Computed values

Calculations on slip by 1/6[11-2] on (111) in BN (#216) (glide set, 3% tensile strain normal to the slip plane, including the work done against the constant normal stress) with DFT-r2SCAN (remark: not checked against measurements) yield an unstable stacking fault energy γ_usf with relaxation only normal to the slip plane of 3412 mJ/m², a fraction of the full slip at which the generalized stacking fault energy peaks, relaxed only along the normal of 0.5, a τ_max (relaxed only along the normal) of 75.85 GPa and a generalised stacking fault energy at complete slip, with relaxation restricted to the normal direction of 110 mJ/m².
Calculations on nitrogen incorporated in place of oxygen in an amorphous Ga-Zn-O network (Ga-to-Zn ratio of 1 to 1) (E_F at CBM, vs. ½N2 and ½O2, original O-site coordination: 1 Ga (1.91 Å) + 3 Zn (1.98, 2.00, 2.02 Å)) with DD-PBE0 (remark: a learned potential made the glass; not checked against measurements, and a related check on crystals missed; a single hole may be bound too weakly; one site in one model) yield a defect formation energy, q = 0 of 4.92 eV.
With B2GP-PLYP-D3(BJ)//ωB97X-D3(BJ), we obtain for gaseous MoH(CO) (name: carbonylhydridomolybdenum) (remark: not checked against measurements) an IE_v of 7.91 eV and an adiabatic IP of 7.01 eV.
With detailed balance with unit sticking on optB88-vdW//rev-vdW-DF2, we obtain for CH3NH2* on NiSi(010) (Ni/Si termination, cell with b < a < c) (remark: the same calculation in rev-vdW-DF2 missed its lab check on binding energies) a log₁₀ of the desorption rate coefficient in s⁻¹ at 200 °C of 2.8, a log₁₀ of the desorption rate coefficient in s⁻¹ at 300 °C of 5.2 and a log₁₀ of the desorption rate coefficient in s⁻¹ at 400 °C of 6.9.
With DFT-r2SCAN, we obtain for an O atom (bonded to 2 In and 2 Zn at 1.98 to 2.42 Å) in melt-quenched amorphous InGaZnO4 (quench rate 270 K/ps) (quenched structure 4, no defects) (remark: such values missed their lab check; a learned potential made the glass) a C_Q(¹⁷O) of 3.88 MHz and a quadrupolar asymmetry of 0.51.
With ωB97M-V//ωB97X-D3(BJ), we obtain for the gas-phase dissociation GeMe3⁻ → GeMe2⁻ + CH3 (remark: not checked against measurements) a D(0 K) of 2.76 eV.
With PBEsol + harmonic transition-state theory on rescaled r2SCAN geometries and vibrations, we obtain for H(i) migration in Ag (#225) (H2 pressure of 1 bar, dilute-solution approximation, neglecting tunneling and compound formation) (remark: the same calculation in r2SCAN missed its lab check on activation energies) a log10 P (permeability in atoms/m/s, T = 100 °C) of 10.6, a log10 P (permeability in atoms/m/s, T = 400 °C) of 14.5 and a log10 P (permeability in atoms/m/s, T = 800 °C) of 16.4.
With HSE06 on r2SCAN geometries, we obtain for an In atom (bonded to 5 O; 3.76 Å from the defect) at an O vacancy holding one H (charge +1; as H on metal; the missing O was bonded to 3 In and 1 Ga; nearest metals In at 2.0 Å, In at 2.2 Å, In at 2.3 Å, Ga at 2.9 Å and In at 3.7 Å) in amorphous indium-gallium oxide (3:1 In:Ga) (remark: such values missed their lab check, which had only other elements; a learned potential made the glass) a ¹¹⁵In quadrupolar coupling constant C_Q of 364 MHz.
Calculations on *CH3NH → *CH3N + *H on t-MoSi2(112) (tetragonal phase, Si-terminated) with harmonic transition-state theory on optB88-vdW//rev-vdW-DF2 (remark: the same calculation in rev-vdW-DF2 missed its lab check on barriers) yield a log10 of the forward rate coefficient in s⁻¹ at 200 °C of -3.7, a log10 of the forward rate coefficient in s⁻¹ at 300 °C of -1.0, a log10 of the forward rate coefficient in s⁻¹ at 400 °C of 1.0 and a log10 of the reverse rate coefficient in s⁻¹ per surface site at 300 °C, for unit coverages of the reacting species of -2.0.
Calculations on a Y atom (bonded to 15 C, and to O of the surface) of intact adsorbed YCp3 on α-cristobalite SiO2(101) surface with 4.9 single silanol groups per nm² (adsorption density 0.61 nm⁻²) with r2SCAN ΔSCF on r2SCAN+rVV10 geometries (remark: its lab check passed, but had no case like this; its calibration, in a metal, may not carry over; less sure for a transition metal in a compound) yield an Y 3d5/2 binding energy (referenced to the vacuum level of the adsorbate-free surface, calibrated to one measured line) of 162.14 eV.
Calculations on a magnesium dopant on a silicon site adjacent to an oxygen interstitial in beta-Si3N4 (lowest formation energy configuration for each q) with DD-r2SCAN (remark: not checked against measurements) yield a lowest eigenvalue of the elastic dipole tensor in charge state -2, with the Fermi level at the VBM (positive for lattice expansion) of 7.1 eV, an elastic dipole tensor, middle principal component, q = -2, E_F at VBM, positive if the defect expands the lattice of 20.9 eV and a highest principal component of the elastic dipole tensor, P_max (charge state -2, Fermi level at the valence band maximum, positive for expansion of the host) of 27.8 eV.
With transition-state theory on rev-vdW-DF2//r2SCAN+rVV10, we obtain for the etch step *W + *OH + HF(g) → *W-F + H2O(g) (HF turning OH into H2O; once the site has reacted with 1 HF) on W(110), with half a layer of O in threefold hollows (2×1) (A = 1.13 nm² per surface cell) (remark: not checked against measurements; the products lie above the transition state) a log10 of the reaction rate per free site (s⁻¹) from the gas at 1 Torr and 25 °C of 4.2, a log10 of the reaction rate per free site (s⁻¹) from the gas at 1 Torr and 250 °C of 3.7, a log10 of the reaction rate per free site (s⁻¹) from the gas at 1 Torr and 600 °C of 3.5, a log10(k/s⁻¹) from the adsorbed state at 25 °C of 5.6, a log10(k/s⁻¹) from the adsorbed state at 250 °C of 8.8 and a log10(k/s⁻¹) from the adsorbed state at 600 °C of 10.6.
With HSE06 on r2SCAN geometries, we obtain for an O atom (bonded to 2 In and 1 Ga; 3.87 Å from the defect) at an O vacancy holding one H (charge +1; as H on metal; the missing O was bonded to 1 In, 1 Ga and 2 Zn; nearest metals Ga at 1.7 Å, Zn at 2.1 Å, In at 2.5 Å, Zn at 2.8 Å and Zn at 3.5 Å) in amorphous multicomponent oxide with In, Ga and Zn cations in a mole ratio of 4:2:3 (remark: such values missed their lab check; a learned potential made the glass) a C_Q(¹⁷O) of -4.51 MHz.
Calculations on the band of the Si-O stretch of OH bonded to Si (2 modes per cell) at the reacting site before the step O-H* + HfCl4 → O-HfCl3* + HCl on (OH + H)/Si(100)-(2×1) with one pair on every dimer and all pairs oriented alike along the row (A_cell = 1.2 nm²) with DFT-PBEsol yield an intensity-weighted mean harmonic frequency of 797 cm^-1.
Calculations on the reaction Ga(CH3)3(g) + H* → Ga(CH3)2* + CH4(g) (exchange with a surface group; the molecule's C atom bonds to the surface group's H atom, and the rest of the molecule stays on the surface) at a surface P atom on H-covered InP(001)-2×2 (one H on each dimer, 1.39 nm² cell) with r2SCAN+rVV10 (remark: not checked against measurements) yield an activation energy with respect to the adsorbed reactant of 0.96 eV, a transition state energy with respect to the isolated reactants of 0.00 eV and a barrier for the back reaction of the adsorbed products of 1.28 eV.
Calculations on randomly placed interstitial H atoms in TiSi2 (#70) (c = 6.2/100 per lattice site) with DFT-PBEsol yield a DOS at E_F of 0.28 states/(eV atom).